{"formula": "Re substituting for Mo in free-standing monolayer 2H-MoS2", "xc": "r2SCAN+rVV10", "most stable charge with Fermi level in mid gap [e]": 1}
{"formula": "Ag substituting for Se in free-standing monolayer 2H-WSe2", "xc": "DFT-HSE06", "most stable charge with Fermi level in mid gap [e]": 0.00, "highest stable charge [e]": 1, "lowest stable charge [e]": -1}